Computed values

Formula & Space group & System & Method & Remark & Result \\
\hline
MgScAu4Al2 & R-3m & neutral Au-on-Sc antisite, 32-atom cell & HSE & - & DOS near E$_{F}$ (about ±0.4 eV) 0.268 states/eV per atom \\
hexagonal Ni$_{2}$Ge & #194 & magnesium at the germanium position, substituted fraction x = 1/12 & r²SCAN+rVV10 & - & DOS near E$_{F}$ (about ±0.4 eV) 0.555 states/eV per atom \\
Ir4Rh & C2/m & - & r²SCAN+SOC & - & DOS near E$_{F}$ (about ±0.4 eV) 0.962 states/eV per atom \\
trigonal V$_{5}$Ba$_{5}$O$_{14}$ & #164 & - & MGGAC & - & DOS near E$_{F}$ (about ±0.4 eV) 0.257 states/eV per atom; spin polarization near E$_{F}$ 98.92 %; maximum local spin moment 2.058 μ_B \\
Y2PdAg & P4/mmm & neutral Pd vacancy, 32-atom cell & r²SCAN & - & DOS near E$_{F}$ (about ±0.4 eV) 0.695 states/eV per atom \\
trigonal Al$_{2}$Ga$_{3}$Y & #164 & neutral gallium vacancy defect (10-fold site), 36-atom supercell & HISS & doubtful & DOS near E$_{F}$ (about ±0.4 eV) 0.318 states/eV per atom \\
tetragonal SnFeCu$_{2}$S$_{4}$ & #111 & neutral iron vacancy defect, 32-atom supercell & GGA-PBEsol & - & DOS near E$_{F}$ (about ±0.4 eV) 0.474 states/eV per atom; spin polarization near E$_{F}$ -13.96 %; total magnetic moment per cell 4.538 μ_B; maximum local spin moment 3.143 μ_B \\
rhombohedral ZnMg$_{5}$ & #155 & neutral zinc vacancy defect, 48-atom supercell & HSE & doubtful & DOS near E$_{F}$ (about ±0.4 eV) 0.290 states/eV per atom \\